Task: estimate the r²SCAN+rVV10 with the gap of G0W0 from r²SCAN, with independent particles result for tetragonal Zn2SiSe4 in No. 82 (gap: G0W0, wavelength: 532, pitch: 239, height: 266).
Answer: film refractive index at 532 nm 2.64 and imaginary refractive index k of the film at 532 nm 0.00

Task: estimate the r²SCAN with the gap of G0W0 from r²SCAN, with independent particles result for tetragonal GeSe2 in No. 122 (gap: G0W0, wavelength: 532, pitch: 239, height: 266).
Answer: film refractive index at 532 nm 2.75 and imaginary refractive index k of the film at 532 nm 0.00